Compound, Symmetry, Case, Theory, Average outward displacement of the defect's nearest neighbors [Å], Largest atomic shift in the host crystal [Å]
Ta2TiC3, "P-3m1, #164", "neutral C vacancy (V_C) (site 3 of 4), cell size N_atoms = 48", r2SCAN, 0.096, 0.096
YHf2Ni9, "C2/m, #12", "neutral Ni vacancy (V_Ni) (site 2 of 3), cell size N_atoms = 36", r2SCAN, 0.018, 0.191
MgIn12Sn3, "P4/mmm, #123", "neutral Sn-on-In antisite (Sn_In) (site 4 of 5), cell size N_atoms = 32", PBEsol, 0.006, 0.090
Y3RhZn2, "P4/mmm, #123", "neutral Y vacancy (V_Y) (14-fold site), cell size N_atoms = 24", r2SCAN, -0.176, 1.536
Nb2MoRu4Ag, P4/mmm, "neutral Mo-on-Nb antisite (8-fold site), 32-atom cell", r2SCAN, 0.051, 0.132
CuInHfO4, "Pmc21, #26", "neutral O vacancy (V_O) (next to 2 Cu and 1 Hf), cell size N_atoms = 28", r2SCAN, -0.368, 0.564
LaAgOSe, "P4/nmm, #129", "neutral Ag vacancy (V_Ag), cell size N_atoms = 32", r2SCAN, -0.101, 0.182
Ga4Al4P5As3, "Pmm2, #25", "neutral P-on-Ga antisite (P_Ga) (site 2 of 4), cell size N_atoms = 32", r2SCAN, 0.022, 0.067
ZrFeCo2, C2/m, "neutral Co-on-Fe antisite (site 1 of 2), 36-atom cell", r2SCAN, -0.011, 0.013
YCo3, "C2/m, #12", "neutral Co vacancy (V_Co) (site 1 of 3), cell size N_atoms = 36", PBEsol, 0.047, 0.082
CaPd7, Fm-3m, "neutral Pd vacancy (next to 12 Pd), 32-atom cell", r2SCAN, -0.028, 0.028
Ag2Te3Mo3O16, "C2, #5", "neutral O vacancy (V_O) (site 6 of 8), cell size N_atoms = 24", r2SCAN, 0.328, 1.012
Ba2CoSi2O7, "C2/c, #15", "neutral Ba vacancy (V_Ba), cell size N_atoms = 24", HSE06, 0.168, 0.302
Mg2Y3Ag, P4/mmm, "neutral Mg-on-Y antisite (14-fold site), 24-atom cell", r2SCAN, -0.046, 0.155
Ga4P2AsSb, "Pm, #6", "neutral Ga vacancy (V_Ga) (next to 2 As, 1 P and 1 Sb), cell size N_atoms = 32", r2SCAN, -0.265, 0.767
Zr8In2C3N3, "P-3m1, #164", "neutral C vacancy (V_C) (site 2 of 2), cell size N_atoms = 48", r2SCAN, 0.071, 0.086